Formula & Space group & System & Method & Remark & Result \\
\hline
single K atom on freestanding 1T-HfSe2 monolayer with two Se vacancies at nearest sites on opposite faces & - & at the saddle point for penetration through the sheet & r2SCAN+rVV10 & the spin state depends on the k-mesh & Hirshfeld magnetic moment of K 0.01 Bohr magnetons; total magnetization 1 Bohr magnetons \\
the reaction SiClCH3* → SiCH3* + Cl* on Ni/Si-terminated NiSi(111) & - & - & harmonic transition-state theory on optB88-vdW//rev-vdW-DF2 & the same calculation in rev-vdW-DF2 missed its lab check on barriers & log10(k1/s⁻¹), forward step, T = 200 °C 8.9; log10(k1/s⁻¹), forward step, T = 300 °C 9.6; log10(k1/s⁻¹), forward step, T = 400 °C 10.0; 300 °C reverse rate constant per site at unit coverages, log10(k/s⁻¹) 2.9 \\
amorphous Al2O3 with 7.2 OH per nm² & - & H2 adsorbed on a full inhibitor layer of benzotriazole (bound by benzotriazole + OH* → C6H4N3* + H2O; 3.6 per nm²), 1.11 nm² cell & ωB97M-V//r2SCAN+rVV10 & r2SCAN+rVV10 missed its lab check on layers' densities and losses; includes a surface proton's move; one patch of a glass that a learned potential made; the slab has a lower form & non-dissociative adsorption energy (negative if bound) -0.20 eV \\
reaction Ru(PhEt)* + O* → Ru(cyclo[C(CHCH3)CHCHCHCHCH])* + OH* on Ru(0001) & - & PhEt: ethylbenzene & r2SCAN+rVV10//rev-vdW-DF2 & this method puts whole depositions too far uphill & ΔE of reaction with adsorbates at infinite separation 0.10 eV \\
(Y_Zr, V_O) defect pair at the 180° domain wall parallel to (010) in the polar orthorhombic Pca2₁ phase of ZrO2 & - & with tetragonal displacements inverted across the wall and no slip of the polar layers, giving local Pbca order, defect associate of charge +1 occupying (0, 0, 0) and (0.25, -0.25, 0.25) in reduced coordinates of the nonpolar parent, 3-fold coordinated oxygen site, 54 Å² of wall per associate & HSE06 on r2SCAN+rVV10 geometries & not checked against measurements; the defect's form is only metastable; uncorrected for its images' field, which can attract the wall & binding energy of the defect to the domain wall, positive for attraction 0.020 eV; energy difference between the two domains (absolute value) 0.001 eV \\
an N dangling bond (backed by two Si) with added H near the interface of Si4O5N2 on Si(001) & - & 3.7 Å into the amorphous Si4O5N2 from interface 2 & hybrid DFT (HSE06) & one site in one model; a lower structure may be missing; not checked against measurements & ΔE_pass (molecular H2 reference, EF at Si midgap, negative if exothermic) -2.28 eV \\
gaseous BMe3(OH2) & - & name: aquatrimethylboron & binary-encounter-Bethe (BEB) theory on Hartree-Fock orbitals with an ωB97M-V threshold & not checked against measurements & total electron-impact ionization cross section at 100 eV 13.3 Å²; total electron-impact ionization cross section at 200 eV 10.6 Å²; total electron-impact ionization cross section at 500 eV 6.19 Å²; total electron-impact ionization cross section at 1000 eV 3.75 Å² \\
gaseous SiMe2(iBu)⁺ & - & singlet, cation of: isobutyldimethylsilicon & ωB97X-D3(BJ) & - & length of the shortest bond between central Si and ligand C 1.828 Å; maximum Si–C distance (central atom to ligand) 1.836 Å; smallest C–Si–C bond angle 119 °; largest angle subtended at Si by two C atoms 122 ° \\
Al2O3 layer on the (001) surface of silicon & - & model's 4 Al atoms bonded to six O in the amorphous Al2O3 in a stack & PBEsol on HSE06 geometries & atoms' shifts narrowly missed their lab check; one small model of the interface; the frozen core made Al's shifts 12% off in test molecules & ⟨ΔEB⟩ of Al 2p (initial state, zero at the mean line inside the amorphous Al2O3) -0.06 eV; min. initial-state Al 2p CLS (vs. a-Al2O3 interior average) -0.42 eV; highest Al 2p core-level BE shift excluding final-state effects, referenced to the mean line inside the amorphous Al2O3 0.31 eV \\
Mo(C6H6)2 adsorbed on hydroxylated monoclinic ZrO2(-111), with 4.5 bridging OH per nm² & - & coverage 0.75 per nm², intact & r2SCAN+rVV10 & - & Q_Bader(adsorbate), net 0.04 e; VL shift upon adsorption -0.52 eV \\
m-hafnia & - & Y on the Hf site, defect charge 0, electron spin 1/2, point symmetry ~C1 & PBEsol on HSE06 geometries & a lower, rearranged state exists & total net spin on hafnium atoms -0.04 electrons; total net spin on oxygen atoms 1.05 electrons; total net spin on yttrium atoms 0.00 electrons \\
AlH2Cp adsorbed on Al-terminated Al3Ti(110) & - & - & r2SCAN+rVV10//rev-vdW-DF2 & the same calculation in rev-vdW-DF2 missed its lab check on binding energies & harmonic-oscillator adsorption free energy at 10 Pa, 200 °C -1.06 eV; harmonic-oscillator adsorption free energy at 10 Pa, 300 °C -0.78 eV; harmonic-oscillator adsorption free energy at 10 Pa, 400 °C -0.50 eV \\
α-cristobalite SiO2(101) surface with 4.9 single silanol groups per nm² & - & Mo atom (in Cl3H3MoN2; bonded to N and 3 Cl, and to O of the surface) of the adsorbed product of the step O-MoCl4* + N2H4 → O-MoCl3(NHNH2)* + HCl (earlier: MoCl5 binds at O-H and loses Cl as HCl), adsorbed at an areal density of 0.61/nm² & PBEsol ΔSCF on r2SCAN+rVV10 geometries & its lab check passed, but had no case like this; its calibration, in a metal, may not carry over; the product may have lower forms; about the mean of a spin-split line; functionals disagree widely; less sure for a transition metal in a compound & EB(Mo 3d5/2) (adsorbate-free surface E_vac = 0, calibrated to one experimental line) 236.58 eV \\
Cu2O & Pn-3m & Sr on Cu's site, with the pure elements as reservoirs & rev-vdW-DF2 with HSE06 band edges & not converged with the cell's size; not checked against measurements & E_form (EF at midgap) -2.59 eV; favoured charge state with the Fermi energy at the middle of the band gap 1 e \\
Lu-doped wurtzite GaN with Lu on 8.33% of cation sites & - & (0001) film, +1% biaxial strain, one Ga44Lu4N48 SQS, lowest-barrier unconstrained switching path found, 48 f.u. & DFT (LDA) & not checked against measurements & polarization switching barrier 102.6 meV per formula unit \\
gas-phase reaction CH3CHCCCH2 → CH3CCCCH + H2 & - & - & CCSD(T)//PBE0-D3(BJ) & not checked against measurements & enthalpy change for the reaction at 298 K 124.1 kJ/mol \\
acid dissociation C3H11N2⁺ ⇌ C3H10N2 + H⁺ in water & - & ligand, in any protonation state: 1,3-diaminopropane & PBE0-D3(BJ)/SMD//B3LYP-D4 with no outer waters and a literature proton hydration energy & the same calculation in ωB97M-V/SMD missed its lab check; the method's mean absolute error on like measurements is 3.8 log units & acid dissociation constant (pKa) at 25 °C 12.5 \\
dissociation of adsorbed C2H6 into adsorbed C2H5 and H on Ni(111) & - & - & harmonic transition-state theory on RPBE//rev-vdW-DF2 & - & 300 °C reverse rate constant per site at unit coverages, log10(k/s⁻¹) 9.2; log10 of the reaction probability per incident gas molecule at 300 °C -12.4 \\
splitting of SiF3N(CH3)2* into N(CH3)2* and SiF3* on the C54-TiSi2(111) surface with silicon as the outermost layer & - & - & RPBE//rev-vdW-DF2 & not checked against measurements & ΔE of reaction with adsorbates at infinite separation 0.04 eV \\
bare Mo(110) slab & - & WF6 adsorbed, 1.12 nm² supercell & optB88-vdW//r2SCAN+rVV10 & not checked against measurements; the adsorbed molecule has a nearly broken bond & non-dissociative adsorption energy (negative if bound) -2.34 eV \\
amorphous In-Ga-Zn oxide (In:Ga:Zn = 1:3:2) & - & O atom (bonded to 1 Ga and 2 Zn; 1.86 Å from the defect) at an O vacancy holding two H (charge +2; as one H on metal and a hydroxyl; the missing O was bonded to 2 Ga and 1 Zn; nearest metals Ga at 1.7 Å, Zn at 1.9 Å, Ga at 2.5 Å, Ga at 3.1 Å and In at 3.5 Å) & DFT (r2SCAN) & such values missed their lab check; a learned potential made the glass & ¹⁷O QCC (C_Q) 3.51 MHz; quadrupolar asymmetry parameter ηQ 0.84 \\
aqueous cleavage of the Si-N bond of SiF-NH at a corner of the cage Si4(NH)6, whose other corners bear H (a cluster model of silicon nitride) by acid hydrolysis with H3O⁺ & - & associative pathway, 3 additional explicit waters, etchant concentration 1 mol/L & B3LYP-D4/C-PCM & this method missed its lab check; ωB97M-V's Si-N barriers are far below those from measured etch rates & Gibbs free energy increase at 25 °C between the two points that define the ωB97M-V barrier 8.1 kJ/mol \\
CaGa2 & P63/mmc, No. 194 & r²SCAN geometry & r2SCAN + SOC & - & (ρ₀λ)_a, constant mean free path 69.7 ×10⁻¹⁶ Ω m²; ρλ along the c axis at constant λ 139 ×10⁻¹⁶ Ω m²; resistivity scaling figure of merit ρλ (constant-λ approximation, from orientation-averaged σ) 83.6 ×10⁻¹⁶ Ω m² \\
gaseous Co(CO)2(NO)(OH2) & - & name: aquadicarbonyl(nitrosyl)cobalt & ωB97M-V//ωB97X-D3(BJ) & spin-contaminated & change in cation energy upon geometry optimization from the neutral structure -1.15 eV \\